ordered Na0.5Li0.5S (P3m1) by GGA-PBE (remark: doubtful: it includes the strain energy of another functional's geometry) => enthalpy of formation -0.85 eV atom⁻¹
PbHg2Zn2O5 (C2/m) by AM05 => enthalpy of formation -0.80 eV atom⁻¹
Ti4C3N (Pm-3m) by GGA-PBEsol (remark: doubtful: it includes the strain energy of another functional's geometry) => enthalpy of formation -1.21 eV atom⁻¹
Cu2InAlSe4 (I-4) by revPBE (remark: doubtful: it includes the strain energy of another functional's geometry) => enthalpy of formation -0.48 eV atom⁻¹
SrInSn (Pnma) by WC (remark: doubtful: it includes the strain energy of another functional's geometry) => enthalpy of formation -0.56 eV atom⁻¹
Ge2Sb2S5 (Cm) by rev-vdW-DF2 => enthalpy of formation -0.33 eV atom⁻¹
WSTe (R3m) by r2SCAN+D3(BJ) => enthalpy of formation -0.47 eV atom⁻¹
Pd7Al2Ga2 (P-6m2) by GGA-PBE => enthalpy of formation -0.60 eV atom⁻¹